First-principles data

Crystal	Symmetry	Case	Method	Reaction energy ΔE$_r$ for liberating Se(s) at the RPA level [eV per Se atom]
MgAl$_2$Se$_4$	R$\bar{3}$m	reaction: release_Se	the RPA on a reaction (on r2SCAN's orbitals)	1.81
MgHgSe$_2$	Pmn2$_1$	-	the RPA on a reaction (on r2SCAN's orbitals)	0.40